DFT results

- CsRu2As2 [I4/mmm]: SevenNet-l3i5 (machine-learned potential) enthalpy of formation -0.41 eV/atom
- Zr3TaTe8 [R-3m], sheet, 1 layer: r2SCAN+D3(BJ) enthalpy of formation -0.77 eV/atom
- orthorhombic YNbN<sub>2</sub>O [Pmc2<sub>1</sub>]: PBEsol enthalpy of formation -1.95 eV/atom
- tetragonal CaCo<sub>4</sub>As<sub>2</sub> [P4<sub>2</sub>/mnm]: HSE06 (remark: doubtful: it includes the strain energy of another functional's geometry) enthalpy of formation -0.47 eV/atom
- tetragonal La<sub>2</sub>AsTe [P4/mmm]: HSE06 (remark: doubtful: it includes the strain energy of another functional's geometry) enthalpy of formation -1.81 eV/atom
- orthorhombic MgPb<sub>2</sub>SSe<sub>2</sub> [Imm2]: r2SCAN+SOC (remark: doubtful: it includes the strain energy of another functional's geometry) enthalpy of formation -0.83 eV/atom
- tetragonal Y<sub>3</sub>CBi [P4/mbm]: PBEsol enthalpy of formation -0.65 eV/atom
- monoclinic Fe<sub>2</sub>PdPtTe<sub>8</sub> [C2/m]: PBEsol (remark: doubtful) enthalpy of formation -0.25 eV/atom
- Ba2AgIn2 [C2/m]: HSE06 (remark: doubtful: it includes the strain energy of another functional's geometry) enthalpy of formation -0.40 eV/atom
- Y3BiTe2 [C2/m]: MS-B86bl (remark: doubtful: it includes the strain energy of another functional's geometry) enthalpy of formation -1.26 eV/atom
- orthorhombic SrPtZn [Pnma]: SevenNet-l3i5 (machine-learned potential) enthalpy of formation -0.71 eV/atom
- tetragonal Cs<sub>2</sub>MoOF<sub>5</sub> [I4mm]: r2SCAN enthalpy of formation -2.93 eV/atom
- hexagonal YIr<sub>3</sub>AlB [P6<sub>3</sub>/mmc]: PBEsol enthalpy of formation -0.55 eV/atom
- cubic Pd<sub>6</sub>BBi<sub>2</sub> [Fm-3m]: PBEsol enthalpy of formation -0.26 eV/atom
- La6InPb2 [P-62m]: HSE06 enthalpy of formation -0.56 eV/atom
- trigonal RbGaSbH [P3m1]: HSE06 enthalpy of formation -0.38 eV/atom
- monoclinic ZrNbTe<sub>4</sub> [C2/m], two-dimensional (2D) nanosheet, 1-layer: rev-vdW-DF2 (remark: doubtful: it includes the strain energy of another functional's geometry) enthalpy of formation -0.51 eV/atom
- tetragonal La<sub>2</sub>Pt<sub>2</sub>Au [P4/mbm]: HSE06 (remark: doubtful: it includes the strain energy of another functional's geometry) enthalpy of formation -1.14 eV/atom
- rhombohedral BaPbMgN<sub>6</sub>Ge<sub>6</sub>O<sub>6</sub> [R3]: MACE-MPA-0 (machine-learned potential) enthalpy of formation -0.93 eV/atom
- orthorhombic MgNi<sub>2</sub>Pd<sub>2</sub>Ag<sub>4</sub> [Immm]: WC (remark: doubtful: it includes the strain energy of another functional's geometry) enthalpy of formation -0.01 eV/atom
- orthorhombic CdHgAsBr [Pmma], two-dimensional (2D) nanosheet, 1-layer: r2SCAN+rVV10+SOC (remark: doubtful: it includes the strain energy of another functional's geometry) enthalpy of formation -0.42 eV/atom
- tetragonal YbNi<sub>4</sub>P<sub>2</sub> [P4<sub>2</sub>/mnm]: r2SCAN+rVV10 (remark: doubtful: it includes the strain energy of another functional's geometry) enthalpy of formation -0.84 eV/atom
- orthorhombic VCr<sub>3</sub>Rh<sub>20</sub> [Fmm2]: r2SCAN enthalpy of formation -0.07 eV/atom
- tetragonal Zn<sub>3</sub>Ga<sub>2</sub>Ge<sub>3</sub>N<sub>8</sub> [P-4]: PET-OMat-S (machine-learned potential) enthalpy of formation -0.28 eV/atom